With r²SCAN+rVV10, we obtain for amorphous IGTO (In:Sn:Ga = 75:15:10) (remark: a learned potential made the glass) a ⟨Z*⟩ of Ga of 3.01 e, a ⟨Z*⟩ of In of 3.29 e, a ⟨Z*⟩ of O of -2.14 e and a ⟨Z*⟩ of Sn of 4.01 e.
With r²SCAN+rVV10, we obtain for amorphous Sn73W19In8 oxide (remark: a learned potential made the glass; this method failed its lab check; its conductivities tend to be low) an Allen-Feldman thermal conductivity at 100 K of 0.361 W/m·K, an Allen-Feldman thermal conductivity at 150 K of 0.472 W/m·K, an Allen-Feldman thermal conductivity at 200 K of 0.548 W/m·K, an Allen-Feldman thermal conductivity at 250 K of 0.602 W/m·K, an Allen-Feldman thermal conductivity at 400 K of 0.688 W/m·K and an Allen-Feldman thermal conductivity at 500 K of 0.715 W/m·K.
With r2SCAN, we obtain for Hf3Cu2 glass (remark: a learned potential made the glass) a mass density ρ_m of 12.3 g cm⁻³.
Calculations on amorphous silver-tellurium (21 at.% Ag and 79 at.% Te) with r²SCAN+rVV10 (remark: a learned potential made the glass) yield a harmonic lattice specific heat C_V at 100 K of 0.175 J g⁻¹ K⁻¹, a harmonic lattice specific heat C_V at 150 K of 0.189 J g⁻¹ K⁻¹, a harmonic lattice specific heat C_V at 200 K of 0.194 J g⁻¹ K⁻¹, a harmonic lattice specific heat C_V at 250 K of 0.197 J g⁻¹ K⁻¹, a harmonic lattice specific heat C_V at 300 K of 0.198 J g⁻¹ K⁻¹ and a harmonic lattice specific heat C_V at 400 K of 0.200 J g⁻¹ K⁻¹.
Calculations on amorphous La-Ta-Al-O (cation ratio La:Ta:Al = 44:31:25) with r²SCAN+rVV10 (remark: a learned potential made the glass) yield a ⟨Z*⟩ of Al of 2.88 e, a ⟨Z*⟩ of La of 4.20 e, a ⟨Z*⟩ of O of -2.34 e and a ⟨Z*⟩ of Ta of 5.40 e.
Calculations on amorphous germanium-silicon-phosphorus-tellurium (26 at.% Ge, 7 at.% Si, 14 at.% P and 53 at.% Te) with r²SCAN+rVV10 (remark: a learned potential made the glass) yield a harmonic lattice specific heat C_V at 100 K of 0.189 J g⁻¹ K⁻¹, a harmonic lattice specific heat C_V at 150 K of 0.221 J g⁻¹ K⁻¹, a harmonic lattice specific heat C_V at 200 K of 0.237 J g⁻¹ K⁻¹, a harmonic lattice specific heat C_V at 250 K of 0.247 J g⁻¹ K⁻¹, a harmonic lattice specific heat C_V at 300 K of 0.253 J g⁻¹ K⁻¹ and a harmonic lattice specific heat C_V at 400 K of 0.259 J g⁻¹ K⁻¹.
With HSE06, we obtain for As on O's site in amorphous HfSiO4 (mean over sites) (remark: this method missed its lab check; a learned potential made the glass) a vertical charge transition level above the VBM, charge -1 to 0 of 2.51 eV and a vertical charge transition level below the CBM, charge -1 to 0 of 3.43 eV.
Calculations on amorphous Si0.606C0.394:H (6 at.% H, 2.329 g/cc) with r²SCAN+rVV10 (remark: a learned potential made the glass) yield a harmonic lattice specific heat C_V at 500 K of 0.997 J g⁻¹ K⁻¹ and a harmonic lattice specific heat C_V at 600 K of 1.05 J g⁻¹ K⁻¹.
With r²SCAN+rVV10, we obtain for amorphous Hf67Si14Ba13Al6 oxide (remark: a learned potential made the glass; this method failed its lab check; its conductivities tend to be low) an Allen-Feldman thermal conductivity at 100 K of 0.336 W/m·K, an Allen-Feldman thermal conductivity at 150 K of 0.454 W/m·K, an Allen-Feldman thermal conductivity at 200 K of 0.543 W/m·K, an Allen-Feldman thermal conductivity at 250 K of 0.610 W/m·K, an Allen-Feldman thermal conductivity at 400 K of 0.719 W/m·K and an Allen-Feldman thermal conductivity at 500 K of 0.753 W/m·K.
Calculations on amorphous Sb27Si19Se54 with r²SCAN+rVV10 (remark: a learned potential made the glass) yield a harmonic lattice specific heat C_V at 500 K of 0.299 J g⁻¹ K⁻¹ and a harmonic lattice specific heat C_V at 600 K of 0.302 J g⁻¹ K⁻¹.
With r²SCAN+rVV10, we obtain for amorphous Si-Zr-La-P-O (cation ratio Si:Zr:La:P = 53:21:14:12) (remark: a learned potential made the glass) a mass density ρ_m of 3.51 g cm⁻³.
Calculations on amorphous In35.14O60.58Sn3.6Zn0.68 with r²SCAN+rVV10 (remark: a learned potential made the glass; this method failed its lab check; its conductivities tend to be low) yield an Allen-Feldman thermal conductivity at 100 K of 0.456 W/m·K, an Allen-Feldman thermal conductivity at 150 K of 0.600 W/m·K, an Allen-Feldman thermal conductivity at 200 K of 0.699 W/m·K, an Allen-Feldman thermal conductivity at 250 K of 0.767 W/m·K, an Allen-Feldman thermal conductivity at 400 K of 0.869 W/m·K and an Allen-Feldman thermal conductivity at 500 K of 0.898 W/m·K.
With r2SCAN, we obtain for amorphous Ga-Zn-Sn-In-O (cation ratio Ga:Zn:Sn:In = 31:30:24:15) (remark: a learned potential made the glass) a static dielectric constant ε_0 of 12.734.
With r²SCAN+rVV10, we obtain for amorphous Al-Si-Hf-Zr-O (cation ratio Al:Si:Hf:Zr = 65:16:10:9) (remark: a learned potential made the glass) a dielectric constant (electronic part) of 3.07 and a static dielectric constant ε_0 of 10.2.
Calculations on a substitutional Rh impurity at the La site in amorphous La2O3 with HSE06 (remark: this method failed its lab check; a learned potential made the glass) yield a SD of the (+1/0) level above E_V over sites of 0.30 eV, a SD of the (0/-1) level above E_V over sites of 0.15 eV and a SD of the (-1/-2) level above E_V over sites of 0.16 eV.
With r²SCAN with HSE06's shift, we obtain for amorphous Ga-Al-Sn-O (cation ratio Ga:Al:Sn = 56:36:8) (remark: a learned potential made the glass) an optical constant n at 633 nm of 1.823.
With r2SCAN, we obtain for iron-cobalt-boron glass (82 at.% Fe, 6 at.% Co and 12 at.% B) (remark: a learned potential made the glass) a mass density ρ_m of 7.55 g cm⁻³.
With HSE06, we obtain for interstitial C in amorphous Al2HfO5 (⟨…⟩ over sites) (remark: this method failed its lab check; a learned potential made the glass) an effective on-site correlation energy U at charge -3 of -0.97 eV.
Calculations on amorphous Si-Ge-Al-Ca-O (cation ratio Si:Ge:Al:Ca = 48:20:17:15) with r²SCAN+rVV10 (remark: a learned potential made the glass) yield a dens. of 2.849 g cm⁻³, a Young modulus of 65.594 GPa, a mean number of nearest neighbours around a cation of 4.371, an average bond length d_avg of 1.843 Å and an energy of formation of -2.787 eV atom⁻¹.
With r2SCAN, we obtain for an O monovacancy in amorphous ZrSiO4 (⟨…⟩ over sites) (remark: the same calculation in HSE06 failed its lab check; a learned potential made the glass) an E(2+/+) - E_VBM of 3.45 eV, an E(+/0) - E_VBM of 2.97 eV, an E(0/-) - E_VBM of 4.22 eV, an E(-/2-) - E_VBM of 4.27 eV, an E(2+/0) - E_VBM of 3.21 eV and an E(0/2-) - E_VBM of 4.24 eV.
With r²SCAN with HSE06's shift, we obtain for amorphous gallium-antimony-tellurium-selenium (16 at.% Ga, 25 at.% Sb, 53 at.% Te and 6 at.% Se) (remark: a learned potential made the glass; this method failed a lab check: Tauc gap, between like materials) a theoretical Tauc gap energy E_T of 0.832 eV.
Calculations on amorphous germanium-arsenic-selenium (21 at.% Ge, 18 at.% As and 61 at.% Se) with r²SCAN+rVV10 (remark: a learned potential made the glass) yield a dens. of 4.226 g cm⁻³, a Young modulus of 14.912 GPa, an average coordination number Z of 2.593, an average bond length d_avg of 2.402 Å and an energy of formation of -0.135 eV atom⁻¹.
Calculations on amorphous Hf33.5Sc5.9O30.3N30.3 with r²SCAN+rVV10 (remark: a learned potential made the glass) yield a mass density ρ_m of 9.28 g cm⁻³.
Calculations on amorphous W-doped HfO2 (22 cation % W) with r²SCAN+rVV10 (remark: a learned potential made the glass; this method failed its lab check; its conductivities tend to be low) yield an Allen-Feldman thermal conductivity at 100 K of 0.342 W/m·K, an Allen-Feldman thermal conductivity at 150 K of 0.462 W/m·K, an Allen-Feldman thermal conductivity at 200 K of 0.554 W/m·K, an Allen-Feldman thermal conductivity at 250 K of 0.624 W/m·K, an Allen-Feldman thermal conductivity at 400 K of 0.742 W/m·K and an Allen-Feldman thermal conductivity at 500 K of 0.780 W/m·K.